DFT results

compound & symmetry & functional & transverse speed of sound in a polycrystal [km/s] & elastic Debye temperature [K] \\
\hline
Mg3HgSSe3 & Amm2 & SG4 & 1.828 & 207.6 \\
HfTi$_5$In$_2$ & Cmmm & PET-OMAD-S (machine-learned potential) & 2.633 & 333.1 \\
Sr$_2$InSi & Amm2 & HSE06 & 2.614 & 270.0 \\
Ta$_2$SiC & Immm & PBEsol & 2.986 & 407.4 \\
BaAgSi$_2$P$_3$ & P2$_1$/m & PBEsol & 2.351 & 277.5 \\
Sn$_3$CSi$_6$ & Cm & PET-OMAD-S (machine-learned potential) & 3.114 & 371.7 \\
YAuSe$_2$ & C2/m & PBEsol & 1.063 & 116.5 \\
LiNb3O8 & C2/c & PBEsol & 3.348 & 492.7 \\
CsRbLi$_4$Cl$_6$ & C2/m & SevenNet-0+D3(BJ) (machine-learned potential) & 1.992 & 232.8 \\
MgCd2ZnSe4 & Pm & PBEsol & 1.836 & 207.2 \\
Mg$_2$Cd$_2$Sn$_2$Se$_5$S & Cm & PET-OMat-S (machine-learned potential) & 2.110 & 244.2 \\
CaGaAlSe2S2 & P21 & PET-OMat-S (machine-learned potential) & 1.832 & 210.5 \\
WMoPt$_2$ & Pmmm & HSE06 & 2.970 & 399.2 \\
Cd$_2$Zn$_2$SeS$_3$ & C2 & PBEsol & 2.206 & 261.1 \\
ZrTi$_3$Si$_4$ & Cm & PET-MAD-S 1.6 (machine-learned potential) & 4.354 & 575.2 \\
Li$_2$ScTlS$_2$Se$_2$ & P1 & PET-OMat-S (machine-learned potential) & 1.604 & 182.2 \\
Ba2SrCaC4O12 & Pm, No. 6 & MACE-MPA-0+D3(BJ) (machine-learned potential) & 2.553 & 351.1 \\
NbAl3 & R-3m & PBEsol & 3.971 & 526.3 \\
Ge$_3$Si$_7$ & I-4m2 & PBEsol & 4.192 & 502.3 \\
Pt$_4$Al$_3$GaGe$_4$ & P-43m & PET-OMat-S (machine-learned potential) & 1.598 & 205.6 \\
Ca$_4$N$_4$SeS & C2 & PET-MAD-S 1.6 (machine-learned potential) & 3.200 & 402.8 \\
Al4PN3 & Pm-3m & HSE06 & 6.760 & 1019 \\
Sn3TeSeI2 & Cm & LDA & 1.446 & 148.9 \\
Lu$_2$Sc$_2$N$_2$O$_3$ & Cm & SevenNet-l3i5 (machine-learned potential) & 2.691 & 374.9 \\